First-principles data

1. Ca2Cu4Ga5 (Immm): r²SCAN nearest neighbours (Cu–Ga) 2.50 Å, nearest neighbours (Ca–Cu) 2.95 Å
2. HfTiMoPt (F-43m, no. 216): r²SCAN (remark: metallic, and in good metals electrons carry most of the heat) bulk over shear modulus 2.20, longitudinal sound speed 4.93 km/s, transverse sound speed 2.63 km/s, mean sound speed 2.93 km/s, Debye temperature 342 K, minimum lattice thermal conductivity 0.87 W/(m K)
3. Y3Ga7Al2 (Cmmm, no. 65): r²SCAN permittivity at 633 nm (ε1) -2.7, permittivity at 633 nm (ε2) 29
4. Ag8TeSe2 (Cm, no. 8): r²SCAN formation energy 0.0 eV per atom
5. ScRhAuZn (I-4m2): r²SCAN colour CIELAB (L*) 77, colour CIELAB (a*) -2, colour CIELAB (b*) 1, colour CIELAB (C*) 2
6. Nb2NiRh2 (C2/m, no. 12): r²SCAN reflectance (450 nm) 58 %, reflectance (550 nm) 61 %, reflectance (633 nm) 61 %, reflectance (650 nm) 61 %
7. Yb3Ni13B2 (P6/mmm, no. 191): r²SCAN formation energy -0.3 eV per atom
8. Ag4Zn2Al3 (C2/m, no. 12): r²SCAN resistivity times mean free path along worst axis 14.9 ×10⁻¹⁶ Ω m²
9. Ba3Pd4P4 (Pmmm, no. 47): r²SCAN permittivity at 633 nm (ε1) 3.7, permittivity at 633 nm (ε2) 7.2
10. NaInNpBr6 (P-31c, no. 163): r²SCAN+rVV10 energy above hull 107 meV/atom, cohesive energy 3.42 eV/atom, density 4.52 g/cm³, formation energy with spin-orbit coupling -1.460 eV/atom
11. Ca4CeN4 (C2/m, no. 12): r²SCAN electrons per atom (filled shells, Ce 5d) 1.9, band centre from the valence band top (filled shells, Ce 5d) -1.68 eV, electrons per atom (filled shells, Ce 4f) 0.9, band centre from the valence band top (filled shells, Ce 4f) -0.58 eV, electrons per atom (filled shells, N 2p) 4.5, band centre from the valence band top (filled shells, N 2p) -0.96 eV
12. CaLuGaO4 (Pnma, no. 62): r²SCAN hole mass (along a) 1.6 m_e, hole mass (along b) 2.5 m_e, hole mass (along c) 3.3 m_e